Simulation summary

When InKGe4Se6S4 (C2221) is calculated with HSE06, the calculated band-gap energy is 2.8 eV. We ran r2SCAN+rVV10 on SnAl2Se4 (C2/c) and found that its calculated band-gap energy is 2.3 eV. We ran r2SCAN on Mg24Pt16Zn9 (R3m) and found that its calculated band-gap energy is 0.0 eV. We ran HSE06 on SnO5S (P212121) and found that its calculated band-gap energy is 4.2 eV. When MnBiCa2O6 (Cmc21) is calculated with HSE06, the calculated band-gap energy is 3.2 eV. We ran HSE06 on Cd2MgO3 (C2/m) and found that its calculated band-gap energy is 1.9 eV. When Ca2NF (calcium nitride fluoride) (Pmmn) is calculated with HSE06, the calculated band-gap energy is 3.1 eV. We ran r2SCAN on SrRhGe3 (Cmmm) and found that its calculated band-gap energy is 0.0 eV. We ran HSE06 on ordered Cs2Mg0.75Cd2.25TeS3 (Pc) and found that its calculated band-gap energy is 3.1 eV. When Hf5Mg2O12 (P1) is calculated with HSE06, the calculated band-gap energy is 6.1 eV. We ran r2SCAN0 on TaZr3Ca23RbO32 (Fmm2) and found that its calculated band-gap energy is 6.7 eV. When ScClF2 (Cmmm) is calculated with HSE06+D3, the calculated band-gap energy is 5.5 eV. We ran r2SCAN on Cu3Pt5Li (Pmmm) and found that its calculated band-gap energy is 0.0 eV. When B3As2P (Imm2) is calculated with HSE06+D3, the calculated band-gap energy is 1.8 eV. We ran HSE06 on Al3LaCaS7 (P21) and found that its calculated band-gap energy is 3.8 eV. We ran HSE06 on Zr6Cu4N6Se5 (R-3m) and found that its calculated band-gap energy is 0.0 eV. We ran r2SCAN+U on AuGe7V16O48 (P1) and found that its calculated band-gap energy is 0.8 eV. We ran HSE06 on TiO(SO4)·H2O (P-1) and found that its calculated band-gap energy is 4.5 eV. When YBO3 (R-3c) is calculated with HSE06, the calculated band-gap energy is 7.0 eV. When HgSe (mercury(II) selenide) (P-3m1) is calculated with HSE06, the calculated band-gap energy is 0.1 eV. When HgSe (F-43m) is measured, the band gap is 0.0 eV (zero-gap material). We ran HSE06 on Au3Sr10LiO15 (Cm) and found that its calculated band-gap energy is 2.0 eV. When AsP3S6 (P-1) is calculated with HSE06+D3, the calculated band-gap energy is 2.7 eV. When RhCuP2O7 (P21) is calculated with HSE06, the calculated band-gap energy is 2.1 eV. We ran HSE06 on In7Cl9 (Pa-3) and found that its calculated band-gap energy is 2.7 eV.